Computed values

A sheet of In4Ga2Te3Se3 [Cm] (1 layer) was studied in rVV10 (remark: doubtful), where its electron affinity equals 4.5 eV.
The (100) surface of SrO2 [Cmcm] (5.2 Å film) was studied in HSE12, where its electron affinity equals 1.0 eV.
A (111) film of CeO2 (about 9 Å thick, with Se for the outermost O) was studied in PBEsol, where its electron affinity equals 6.2 eV.
Within HSE06, a thin film exposing the (001) face of Pb3S2Br2 (about 8 Å thick (on the ordered crystal's own axes), with Cl for the outermost Br) is found to have an electron affinity of 3.4 eV.